When Hf replacing vanadium (Hf_V) in V2AgNaO4F4 in No. 13 (1 out of 8) is calculated with vdW-DF2, the net spin magnetisation per cell is 1 μB and the largest on-site spin moment is 0.302 μB.
When Ag replacing Y (AgY) in beta-yttrium disilicate in No. 12 (with 16.7% silver) is calculated with DFT-PBEsol, the net spin magnetisation per cell is 2 μB and the largest on-site spin moment is 0.755 μB.
When Fe replacing As (FeAs) in CdAs2 (cadmium diarsenide) in No. 98 (1 out of 16) is calculated with SOGGA, the net spin magnetisation per cell is 3 μB and the largest on-site spin moment is 2.503 μB.
We ran HSE03 on Sn replacing Se (Sn_Se) in 1T-vanadium diselenide (1 out of 18) (remark: doubtful) and found that its net spin magnetisation per cell is 4.923 μB and its largest on-site spin moment is 1.685 μB.
We ran DFT (LDA) on Pt substituting for Co (next to 7 Si) in Ru3Co5Si8 in R3 (1 in 10) and found that its net spin magnetisation per cell is 0.004 μB and its largest on-site spin moment is 0.002 μB.
We ran DFT (r2SCAN) on Sc substituting for Ti in tetragonal SrTiO3 in I4/mcm (1 in 8) (remark: doubtful: the moment doesn't fit the electron count, so bands are partly filled on this k-mesh) and found that its net spin magnetisation per cell is 0.627 μB and its largest on-site spin moment is 0.036 μB.
We ran DFT-PBEsol on Sc substituting for Te in alpha-TeO2 in P41212 (1 in 16) and found that its net spin magnetisation per cell is 0.970 μB and its largest on-site spin moment is 0.086 μB.
We ran DFT (r2SCAN) on a neutral Sr vacancy in BaSr2CrF8 in P-1 (36-atom cell) and found that its net spin magnetisation per cell is 10 μB and its largest on-site spin moment is 3.242 μB.
When P replacing Si (PSi) (site 2 of 2) in Pt5Ti5Ge3Si2 in No. 8 (1 out of 6) is calculated with DFT (r2SCAN) (remark: doubtful), the net spin magnetisation per cell is 1 μB and the largest on-site spin moment is 0.309 μB.
When Cl substituting for Se in Al2TeSe4 in I4/m (1 in 16) is calculated with DFT (r2SCAN), the net spin magnetisation per cell is 0.999 μB and the largest on-site spin moment is 0.397 μB.
We ran rVV10 on Sb replacing S (SbS) (site 3 of 7) in P2S7 in No. 2 (1 out of 28) and found that its net spin magnetisation per cell is 1 μB and its largest on-site spin moment is 0.276 μB.
When Mn replacing Co (MnCo) (site 1 of 2) in CoLiSO4F in No. 2 (1 out of 4) is calculated with DFT (r2SCAN), the net spin magnetisation per cell is 14 μB and the largest on-site spin moment is 4.369 μB.
We ran r2SCAN+rVV10 on a neutral Ga-site vacancy (VGa) in Sn2GaFe3 in No. 191 (36-atom host supercell) (remark: doubtful: the moment doesn't fit the electron count, so bands are partly filled on this k-mesh) and found that its net spin magnetisation per cell is 1.428 μB and its largest on-site spin moment is 2.647 μB.
When a neutral Co-site vacancy (VCo) in CoBaS2O8 in No. 148 (48-atom host supercell) is calculated with HLE16, the net spin magnetisation per cell is 11 μB and the largest on-site spin moment is 2.804 μB.
We ran N12 on a neutral Zn-site vacancy (v_Zn) (4-fold site) in V2ZnO4 in No. 160 (28-atom host supercell) (remark: doubtful: the run may have ended in a false, metastable or unconverged electronic or spin state) and found that its net spin magnetisation per cell is 12.04 μB and its largest on-site spin moment is 1.698 μB.
When Ag substituting for Mn (next to 3 Br and 3 Cl) in Mn2Cl2BrI in Cm (1 in 8) is calculated with r2SCAN+rVV10 (remark: doubtful: the moment doesn't fit the electron count, so bands are partly filled on this k-mesh), the net spin magnetisation per cell is 4.434 μB and the largest on-site spin moment is 4.548 μB.
We ran DFT-PBEsol on Ge replacing Sb (GeSb) (8-fold site) in AlCs6Sb3 in No. 11 (1 out of 12) and found that its net spin magnetisation per cell is 1 μB and its largest on-site spin moment is 0.243 μB.
We ran r2SCAN+rVV10 on Co replacing Ge (CoGe) in kesterite-type copper zinc germanium sulfide (1 out of 5) and found that its net spin magnetisation per cell is 1.013 μB and its largest on-site spin moment is 1.955 μB.
When Zn replacing Fe (ZnFe) in FeAcSrO4 in No. 107 (1 out of 5) is calculated with hybrid DFT (HSE06), the net spin magnetisation per cell is 19 μB and the largest on-site spin moment is 3.928 μB.
When a neutral Al-on-As antisite (AlAs) (site 4 of 6) in AlIn5As6 in No. 156 (36-atom host supercell) is calculated with DFT-PBEsol (remark: doubtful), the net spin magnetisation per cell is 0.111 μB and the largest on-site spin moment is 0.006 μB.
When Mo replacing Ta (MoTa) in wolframite-type indium tantalate (1 out of 4) is calculated with DFT-PBEsol, the net spin magnetisation per cell is 1 μB and the largest on-site spin moment is 0.495 μB.
When Zr substituting for Nb in NbVO5 in Pnma (1 in 4) is calculated with hybrid DFT (HSE06) (remark: doubtful), the net spin magnetisation per cell is 1 μB.
We ran DFT (r2SCAN) on Co replacing Li (CoLi) (site 1 of 3) in TaLi7O6 in No. 146 (1 out of 14) and found that its net spin magnetisation per cell is 2 μB and its largest on-site spin moment is 1.926 μB.
When Se replacing I (SeI) (6-fold site) in HgAgSI in No. 51 (1 out of 8) is calculated with DFT (r2SCAN), the net spin magnetisation per cell is 0.998 μB and the largest on-site spin moment is 0.310 μB.